DFT results

Within DD-PBE0 on HSE06 geometries, substitutional Se in silicon (charge +1, spin 1/2, about Td symmetry, nucleus: Si with 4 Si at 2.36 Å, 4.5 Å from the atom with the most spin, mean of 6 alike) (remark: the isotropic part lacks core polarization) is found to have an isotropic part of the ²⁹Si hyperfine tensor of -4.80 MHz and an axial component b of the ²⁹Si hyperfine tensor (A∥ = a + 2b) of 0.07 MHz.
Within DD-PBE0 on HSE06 geometries, a N interstitial defect in 4H-silicon carbide (space group P6_3mc, No. 186) (4H polytype, charge 0, spin 1/2, about Cs symmetry, nucleus: Si with 4 C at 1.85 to 1.89 Å, 4.4 Å from the atom with the most spin, mean of 2 alike) (remark: the isotropic part lacks core polarization) is found to have an isotropic part of the ²⁹Si hyperfine tensor of -13.4 MHz and an axial component b of the ²⁹Si hyperfine tensor (A∥ = a + 2b) of -1.42 MHz.
Au substituting for Si in beta-silicon nitride (charge 0, spin 1/2, about C1 symmetry, nucleus: Si with 4 N at 1.69 to 1.74 Å, 1.69 Å from the atom with the most spin, the lower in isotropic coupling's size of 2 such) was studied in HSE06 hybrid DFT (remark: the ground state is unsure; the isotropic part lacks core polarization), where its isotropic part of the ²⁹Si hyperfine tensor equals 11.6 MHz and its axial component b of the ²⁹Si hyperfine tensor (A∥ = a + 2b) equals -1.56 MHz.